According to r2SCAN+rVV10, tetragonal (P42/nmc) HfO2 with Al on 12.5% of the cation sites and compensating vacancies on 3.12% of the O sites (clamped to the polar phase's (111) plane at 0% biaxial strain, in its own lowest orientation, one quasi-random Hf28Al4O62 cell) (remark: the tetragonal cell is distorted, and is tetragonal only on average) has a crystal density of 9.606 g/cm3 and an effective polar phonon frequency of 283 cm⁻¹.
According to ωB97M-V without VV10//ωB97X-D3(BJ), gaseous ReO3(OH) (name: hydroxotrioxorhenium) has a μ_tot of 3.15 D.
At the rev-vdW-DF2 level, the dissociation of SiH3N(C(CH3)(NCH(CH3)2))(CH(CH3)2)* into iPr-amd* and SiH3* on Si-terminated CoSi2(111) (iPr-amd: N,N'-diisopropylacetamidinate) shows a r(N···Si) of the scissile bond in the transition structure of 2.63 Å, an abs(ν_imag) at the TS, rigid slab of 93 cm⁻¹, a net atomic Bader charges summed over the adsorbate in the transition state of -0.42 e and a ZPE correction to Ea,fwd of -0.07 eV.
At the ωB97M-V//ωB97X-D3(BJ) level, H⁺ fragment ion production via e⁻ + RuH(CO) → Ru(CO) + H⁺ + 2e⁻ in the gas phase (remark: not checked against measurements) shows a thermochemical reaction threshold ΔE(0 K) of 16.25 eV.